Calculated properties

| Crystal | Space group | System | Theory | Result |
|---|---|---|---|---|
| Sc5ZrN6 | No. 12 | - | r2SCAN meta-GGA | net magnetic moment μ 0.00 μ_B/atom |
| Sn5Te6 | No. 12 | (131) facet | r2SCAN meta-GGA | vacuum work function 4.71 eV |
| Ca3Zr2O7 | No. 36 | - | HSE06 hybrid DFT | calculated band-gap energy 5.64 eV |
| Cu2Au | No. 63 | (131) facet | r2SCAN meta-GGA | vacuum work function 4.90 eV |
| Li2ZnI4 | No. 62 | - | r2SCAN+rVV10 | calculated density 4.49 g/cm3; signed distance to the hull of all other phases (positive above) 0 meV/atom; cohesive energy Ec 2.60 eV per atom |
| orthorhombic ZnGeN2 | - | - | r2SCAN meta-GGA | effective mass of electrons 0.21 m0 |
| LaPd6Sb4 | No. 187 | - | r2SCAN meta-GGA | mean energy for a set of vacant lattice sites 0.57 eV |
| GaSnTe | No. 166 | - | r2SCAN+rVV10 | net magnetic moment μ 0.00 μ_B/atom |